Crystal  Space group  Case  Functional  Result
Ti₃Co₂Ga  No. 123  -  r2SCAN  lowest Γ-point phonon frequency excluding acoustic modes (imaginary reported as negative) 90.99 cm-1
Ta₄Au  No. 69  -2% biaxial strain in the (010) plane  v2-sregTM  computed band-gap energy 0.00 eV